DFT results

When the reaction Ru(tmm)(CO)3 → RuC7H6O3* (in which the surface's O-H bond parts; Ru(tmm)(CO)3 = tricarbonyl(trimethylenemethane)ruthenium) at a full inhibitor layer of (dimethylamino)trimethylsilane (bound by SiMe3(NMe2) + H* → SiC3H9* + C2H7N; 3.1 per nm²) on hydroxylated monoclinic HfO₂(1̄11) surface with 2.3 terminal and 2.3 bridging OH groups per nm² (1.31 nm² cell, gas at 10 Pa) is calculated with transition-state theory on optB88-vdW//r2SCAN+rVV10 (remark: not checked against measurements; a higher saddle may lie on the way; other bonds change too; the product can fall back, so it assumes a further step that takes 1 s; with estimated vibrations), the log10 of net reaction events per site per second at 150 °C, disregarding competing reactions is -49.8, the log10 of net reaction events per site per second at 250 °C, disregarding competing reactions is -43.2 and the log10 of net reaction events per site per second at 350 °C, disregarding competing reactions is -38.7.

We ran optB88-vdW//r2SCAN+rVV10 on tris(tert-butoxy)(hydroxy)silane adsorbed on a full inhibitor layer of aniline (bound by aniline → C6H6N* + ½ H2; 2.7 per nm²) on clean (110) surface of tungsten (1.48 nm² cell) (remark: not checked against measurements) and found that its molecular ΔE_ads (negative for binding) is -1.31 eV.